Computed values

When the (11-20) surface of AuAg [R-3m] (8.8 Å film) is calculated with revPBE (remark: doubtful), the density of states within about 0.2 eV of the Fermi level is 0.247 states/eV per atom.

We ran HSE06 on MgZnSe2 [P4/mmm] and found that its calculated band gap is 0.00 eV.

We ran Stillinger-Weber (force field) on the (11-20) surface of CdZnTe2 [P3m1] (6.6 Å film) and found that its surface energy is 0.63 J/m².

We ran PBEsol on a neutral Nb vacancy in a sheet of NbSe2 (36-atom cell) and found that its height between the outermost atoms is 3.453 Å, its mean outward shift of the defect site's first shell of neighbours is 0.029 Å and its largest shift of a host atom is 0.106 Å.

We ran SevenNet-0 (machine-learned potential) on a chlorine substitutional on tellurium (next to 1 Hg and 3 Zn) in HgZnTe2 [No. 156] (site fraction 1/18) and found that its substitution energy is -0.61 eV.

When a neutral Bi-on-Sb antisite (site 2 of 3) in BiSb3Se2Te4 [Cm] (30-atom cell, from the pure elements) is calculated with PET-MAD-S 1.6+D3(BJ) (machine-learned potential), the formation energy is -0.38 eV.

When a film with its surfaces parallel to the (0001) planes of Bi (≈8 Å thick, Bi → Sn substitution at the outermost Bi sites) is calculated with PBEsol, the work function is 4.34 eV.

We ran PET-OMat-S (machine-learned potential) on the (110) surface of Co2FeSi [Fm-3m] (4.0 Å film) and found that its surface energy is 1.95 J/m².

We ran optB88-vdW on a neutral O vacancy (next to 2 Hf) in Ba3HfTi2O9 [Cmm2] (30-atom cell) and found that its calculated widest gap near the Fermi level is 2.036 eV and its calculated gap between filled and empty levels is 0.000 eV.

We ran LDA on Co [No. 225] and found that its magnetic moment is 1.53 μB per atom. Measurements on it find a saturation moment per atom of 1.7 μB (fcc, bulk phase value).

We ran PBEsol on InAl2P2As [P3m1] and found that its volume is 22.9 Å³ per atom.

We ran LDA on a neutral phosphorus vacancy in cubic AlP (32-site supercell) and found that its mean outward shift of the defect site's first shell of neighbours is -0.174 Å and its largest shift of a host atom is 0.174 Å.

When FePtSb [No. 189] is calculated with LDA (remark: doubtful: it includes the strain energy of another functional's geometry), the formation energy is 0.21 eV per atom.

When the HfN(10-10) surface [No. 194] (t_film = 10.8 Å) is calculated with PW91, the density of states within about 0.2 eV of the Fermi level is 0.362 states/eV per atom.

We ran PBE+D3(BJ) on a neutral Ga vacancy (site 2 of 2) in InGa2Al3N6 [Cm] (36-atom cell, from the pure elements) (remark: doubtful: it includes the strain energy of another functional's geometry) and found that its formation energy is 7.11 eV.

When a neutral O interstitial in SnGe [P63mc] (36-atom cell, Ge-rich) is calculated with rSCAN (remark: doubtful: it includes the strain energy of another functional's geometry), the formation energy is -1.44 eV.